Computed values

TaWO4 (Pmn21, #31), (1 0 0) face, film thickness 5.5 Å by LDA => ionization potential 4.6 eV
InAl2N3 (Cc, #9), (0 1 0) face, film thickness 4.9 Å by PBEsol => ionization potential 4.9 eV
CsRbPtC2 (P3m1), (11-20) surface, 11.0 Å film by LDA => ionization potential 2.3 eV
ordered ZnS0.4Se0.2Te0.4 (Cm, #8), (0 1 0) face, film thickness 6.0 Å by HSE06 => ionization potential 6.2 eV
Sn2TeS6 (P-31m, #162), 2D form, number of layers: 1 by TM => ionization potential 6.1 eV
Cs3H2F (I4/mmm, #139), (1 0 0) face, film thickness 8.7 Å by HSEsol => ionization potential 3.4 eV
KPF6 (R-3, #148), (11-20) face, film thickness 7.3 Å by r²SCAN+D3(BJ)-ATM => ionization potential 9.7 eV
ZrPd2O6 (P-31m), (11-20) surface, 5.1 Å film by HSE06 => ionization potential 7.9 eV
Cs2HOCl, (010) film, about 9 Å thick (on the ordered crystal's own axes), with Tl for the outermost Cs by HSE06 => ionization potential 5.4 eV
SrO2 (Cmcm, #63), (1 0 0) face, film thickness 7.7 Å by r²SCAN+D3(BJ) => ionization potential 4.3 eV
CsRbH2Cl4 (I422), (100) surface, 10.7 Å film by PBEsol => ionization potential 7.1 eV
ordered Bi2S2.5Se0.5 (C2/m, #12), (0 1 0) face, film thickness 4.0 Å by LDA => ionization potential 5.7 eV
CsK2AsO4 (I-42m, #121), (1 0 0) face, film thickness 12.7 Å by r²SCAN+D3(BJ) => ionization potential 5.5 eV
ordered Rb0.8K0.2I (I4/mmm, #139), (1 1 0) face, film thickness 14.5 Å by r2SCAN => ionization potential 5.9 eV
ordered Ga0.5Al0.5Sb (Pmn21, #31), (1 0 0) face, film thickness 13.0 Å by MS1 => ionization potential 4.9 eV
KIrSe2 (R-3m, #166), (11-20) face, film thickness 9.7 Å by HSE06 => ionization potential 4.0 eV
K2PbSeTe (P21/m, #11), (0 1 0) face, film thickness 6.8 Å by HSE06 => ionization potential 4.3 eV
AlSCl (P3m1, #156), 2D form, number of layers: 1 by rev-vdW-DF2 (remark: doubtful) => ionization potential 7.9 eV
AgInSeTe (Cc, #9), (0 1 0) face, film thickness 4.4 Å by r2SCAN => ionization potential 5.9 eV
TiSnS4 (Imma), (110) surface, 5.0 Å film by LDA => ionization potential 6.1 eV
ordered WS1.5Te0.5 (C2/m, #12), 2D form, 3-layer stack by HISS (remark: doubtful) => ionization potential 5.8 eV
MoInO4 (P21/c, #14), (0 0 1) face, film thickness 3.6 Å by PBEsol+SOC => ionization potential 4.9 eV
ordered In0.25Ga0.5Al0.25P (P3m1, #156), (11-20) face, film thickness 7.8 Å by HISS => ionization potential 6.3 eV
HCdOF, (010) film, about 11 Å thick (on the ordered crystal's own axes) by PBEsol => ionization potential 6.9 eV
KLiPdCl6 (P312, #149), (11-20) face, film thickness 9.4 Å by r2SCAN => ionization potential 7.5 eV
ordered In0.5Ga0.5Te, substitutional zinc on the indium site in a sheet, substitution level 1/9 by HSE06 (remark: doubtful) => ionization potential 5.6 eV
SrTcO3 (C2/m), (100) surface, 12.2 Å film by BLYP => ionization potential 3.3 eV
Gd2ZrO5 (Cmcm), (001) surface, 16.3 Å film by HSEsol => ionization potential 4.9 eV
Li2SeI6 (R-3, #148), 2D form, 2-layer stack by HISS+SOC => ionization potential 7.0 eV
LuScS2Br2, neutral lutetium-on-scandium antisite defect in a sheet, supercell size: 36 atoms by HISS => ionization potential 7.9 eV
ordered In0.2Ga0.8P0.8As0.2 (R3m, #160), (11-20) face, film thickness 7.9 Å by PBEsol => ionization potential 5.3 eV
ordered In0.5Al0.5As0.5Sb0.5 (P3m1, #156), (11-20) face, film thickness 6.5 Å by WC => ionization potential 5.0 eV